formula	space group	system	theory	remark	result
CaY6Se8	Fm-3m	-	HSE	-	electronic density of states near the Fermi level (within about 0.4 eV) 0.223 states/eV per atom; isotropic shear modulus μ (Hill approximation) 43.03 GPa; E$_{VRH}$ 107.5 GPa; C11 173.2 GPa; C12 20.61 GPa; C44 28.75 GPa
SnHfS$_2$Te$_2$	P3m1, No. 156	$\mathrm{As_{Te}}$ center (site 4 of 4), 1 in 12	rVV10	-	electronic density of states near the Fermi level (within about 0.4 eV) 0.372 states/eV per atom
rhombohedral Bi$_2$Te$_3$	R-3m, No. 166	freestanding sheet, 2 layers	r²SCAN+D3(BJ)	-	cleaving energy 0.3 J m⁻²
CdZnMg$_2$S$_3$Se	Amm2, No. 38	-	WC	-	E$_{mix}$ (ref. Mg$_2$Cd$_2$S$_3$Se and Mg$_2$Zn$_2$S$_3$Se, both Amm2) 19.24 meV per atom
Co$_8$TaTi$_3$	P-4m2, No. 115	-	EAM (force field)	-	compression modulus 169 GPa
Ti4TaAl5	P2/m	(110) surface, 10.3 Å film	r²SCAN+SOC	-	E$_{surf}$ 2.2 J m⁻²
HfB$_{12}$	Fm-3m, No. 225	$\mathrm{Ga_{B}}$ center, 8.33% Ga	GGA-PBEsol	-	electronic density of states near the Fermi level (within about 0.4 eV) 0.121 states/eV per atom
CaMnOS	Cmc21	neutral Mn interstitial, 32-atom cell	DD-r²SCANH	not the ground state	theoretical width of the largest electronic gap close to E$_F$ 1.444 eV; theoretical energy gap between occupied and unoccupied states 1.444 eV; M$_{tot}$ per cell 43 Bohr magnetons; maximum atom-resolved spin moment 4.212 Bohr magnetons
Sc$_6$SiSe$_5$(010) surface	C2/m, No. 12	11.5 Å film	r²SCAN	-	electronic density of states near the Fermi level (within about 0.2 eV) 0.584 states/eV per atom
Ga$_2$PdBa$_2$	-	thin film exposing the (001) face, about 11 Å thick (on the ordered crystal's own axes), with Al for the outermost Ga	MVS	-	work function Φ 2.5 eV
In$_5$Rh	Pmma, No. 51	-	optB88-vdW	-	electronic density of states near the Fermi level (within about 0.4 eV) 0.379 states/eV per atom
Au3Sn2Bi2	C2/m	(110) surface, 12.1 Å film	GGA-PBEsol	-	work function Φ 4.5 eV
TaBa$_3$N$_3$	Cmcm, No. 63	-	PET-MAD-S 1.6+D3(BJ) (machine-learned potential)	-	ΔE$_f$ -1.0 eV atom⁻¹
NaBTiO$_4$	I-4, No. 82	$\mathrm{In_{B}}$ center, 1 in 5	HSE	-	theoretical width of the largest electronic gap close to E$_F$ 5.519 eV; theoretical energy gap between occupied and unoccupied states 5.519 eV
Zn$_2$IrY$_8$(100) surface	C2/m, No. 12	8.4 Å film	vdW-DF	doubtful: it includes the strain energy of another functional's geometry	E$_{surf}$ 1.3 J m⁻²
Sn$_3$Pb$_3$SSe$_5$	P3m1, No. 156	$\mathrm{Sb_{Sn}}$ center (site 2 of 3), 1 in 12	PET-OMat-S (machine-learned potential)	-	substitution energy E$_{sub}$ 0.7 eV